Formula  System  Functional  Remark  Result
SiH3CH3 adsorbed on Si-terminated NiSi2(111) precovered with 15.6 Ni per nm²  1.15 nm² cell  optB88-vdW//rev-vdW-DF2  the same calculation in rev-vdW-DF2 missed its lab check on clean surfaces; it binds differently on the clean surface  adsorption energy penalty vs. the clean surface (positive = weaker binding) -1.05 eV
a-InGaZnO (In:Ga:Zn = 3:2:1)  O atom (bonded to 2 In, 1 Ga and 1 Zn; 3.22 Å from the defect) at interstitial H (charge -1; as H on metal; nearest metals In at 1.8 Å, In at 2.2 Å, Zn at 2.8 Å, In at 3.2 Å and Ga at 3.4 Å)  LAK on r2SCAN geometries  such values missed their lab check; a learned potential made the glass; usually not the lowest form at this charge  ¹⁷O C_Q -2.53 MHz